Calculated properties

## Ca2LaRh (space group #63)
isotropic Eliashberg theory in r2SCAN results
isotropic Eliashberg Tc (r2SCAN, SOC-corrected where applicable): 0.0 K

## CeMn3Cr4O12 (space group #204)
r2SCAN+U results
E_f: -2.48 eV atom⁻¹

## Ir2Be2Al (space group #127)
r2SCAN meta-GGA results
magnetic moment per atom: 0.00 Bohr magnetons per atom

## iron thiosilicate (space group #62)
r2SCAN meta-GGA results
magnetic moment per atom: 0.00 Bohr magnetons per atom

## Ti3Ru4Si (space group #229)
r2SCAN meta-GGA results
E_f: -0.88 eV atom⁻¹

## cubic Laves phase GdCo2
r2SCAN meta-GGA results
calculated density: 9.74 g cm⁻³
ΔE vs. competing phases: 10 meV/atom
cohesive energy Ec: 4.55 eV atom⁻¹
density of states at the Fermi energy: 1.01 per eV per atom
experimental value: density = 9.6 g/cm³

## Sc2V3O8 (space group #5), (021) surface
r2SCAN meta-GGA results
remark: may be polar
surface energy γ: 0.99 J/m^2

## RbCdScTe3 (space group Cmcm), (010) surface
r2SCAN+rVV10 results
surface energy γ: 0.32 J/m^2

## Sc4MgIn3 (space group #51), (111) surface
r2SCAN+rVV10 results
remark: perhaps lowered by a distortion
surface energy γ: 1.41 J/m^2

## LuAl3C3 (space group #194)
a photodiode's simulation (drift-diffusion, with HSE06's gap and AMSET on r2SCAN's bands) results
efficiency-bandwidth product: 0.00 GHz
QE (λ = 670 nm): 0.00 %

## Ga2Ti7O6 (space group #12)
r2SCAN meta-GGA results
calculated density: 5.34 g cm⁻³
ΔE vs. competing phases: -12 meV/atom
cohesive energy Ec: 6.05 eV atom⁻¹
density of states at the Fermi energy: 0.33 per eV per atom

## YZr3N4 (space group #221)
r2SCAN meta-GGA results
modulus of rigidity: 160 GPa
E: 393 GPa

## Ba4Nb2O9 (space group #176)
MPB, on r2SCAN with the gap of HSE06 results
min. wavelength for anomalous dispersion (negative β2) in a waveguide: 633 nm

## ordered Cd0.5Zn0.5Te (space group #122)
HSE06 hybrid DFT results
E_f: -0.60 eV atom⁻¹

## scandium(III) selenite (space group #176)
HSE06 hybrid DFT results
computed Eg^dir: 5.91 eV

## Y4AgHg3 (space group #139)
r2SCAN+rVV10 results
average volume per atom: 24.6 Å³ per atom

## LaCoSiN (space group #129)
r2SCAN meta-GGA results
average volume per atom: 15.1 Å³ per atom

## Fe3Co3Ga2B (space group #189)
r2SCAN meta-GGA results
largest site-resolved magnetic moment: 2.78 μB
μ_0M_s: 1.42 T
magnitude of the spin polarisation P at the Fermi energy: 67 %
lowest energy among non-FM spin configurations, referenced to FM: 38 meV per magnetic atom

## silicon monotelluride (space group #160), temperature: 300
Boltzmann equation in r2SCAN+rVV10 results
remark: without scattering by electrons
directionally averaged lattice thermal conductivity κL at 300 K from the r2SCAN phonon BTE: 6.70 W/m·K
lattice contribution to the thermal conductivity along the least conducting axis at 300 K, calculated by solving the BTE with the r²SCAN functional: 5.42 W/m·K
highest-to-lowest directional ratio of lattice thermal conductivity κl at 300 K obtained by solving the BTE with r2SCAN force constants: 1.35

## CsSbSe2 (space group #14)
HSE06 hybrid DFT results
computed band gap: 1.92 eV

## CrCoGe (space group #194)
r2SCAN meta-GGA results
TDDFT absorption depth at 30.4 nm: 27.7 nm
TDDFT absorption depth at 58.4 nm: 10.2 nm
reflectance at a wavelength of 30.4 nm from time-dependent density functional theory: 0.25 %
reflectance at a wavelength of 58.4 nm from time-dependent density functional theory: 16.5 %

## HfCo2Si2 (space group #139), (001) surface, treated as non-magnetic
r2SCAN meta-GGA results
WF: 3.70 eV

## Ba3Ag2S4 (space group #12)
PBEsol, with HSE06's band energies results
hole transport lifetime τtr: 5 fs
hole mobility along the highest-mobility axis (full matrix elements): 16 cm² V⁻¹ s⁻¹
magnitude of the Seebeck coefficient at a hole concentration of 10¹⁸ cm⁻³ in that model: 520 μV/K
m*_DOS,h (HSE06 bands): 2.12 m0
electron weighted mobility μw (mobility × DOS mass^(3/2)): 14 cm² V⁻¹ s⁻¹
hole weighted mobility μw (mobility × DOS mass^(3/2)): 23 cm² V⁻¹ s⁻¹

## MgBeSe2 (space group #122), (101) surface
r2SCAN+rVV10 results
surface energy γ: 0.77 J/m^2

## SrCdZn2O4 (space group #121)
r2SCAN meta-GGA results
E_f: -1.76 eV atom⁻¹

## CuAl3As2Se2 (space group P-4m2)
HSE06 with spin-orbit coupling where it matters, over all directions results
electron effective mass m*: 0.42 m0

## Zr2Co6B (space group #225)
r2SCAN meta-GGA results
magnetic moment per atom: 0.32 Bohr magnetons per atom

## Ti2ZnN MAX phase
r2SCAN meta-GGA results
RMS Fermi velocity vF,rms: 3.79 10⁵ m/s
intraband plasma frequency for a-axis polarisation: 4.02 eV
plasma energy along the b direction: 4.02 eV
plasma energy along the c direction: 2.65 eV

## Sc3SnO (space group #127), (201) surface
r2SCAN meta-GGA results
WF: 3.94 eV

## Zr2GeTe (space group #194)
r2SCAN+rVV10 results
calculated density: 7.06 g cm⁻³
ΔE vs. competing phases: -26 meV/atom
cohesive energy Ec: 5.65 eV atom⁻¹
density of states at the Fermi energy: 0.28 per eV per atom

## Cr2Ta2O11 (space group #11)
r2SCAN+U results
calculated density: 4.79 g cm⁻³
ΔE vs. competing phases: -13 meV/atom

## InGaSe3 (space group #169)
HSE06 hybrid DFT results
computed Eg^dir: 2.30 eV